Computed values

| formula | system | functional | remark | me* [m_e] |
|---|---|---|---|---|
| WSSe | two-dimensional structure, -1% biaxial strain in its plane | GFN1-xTB (tight binding) | doubtful | 0.75 |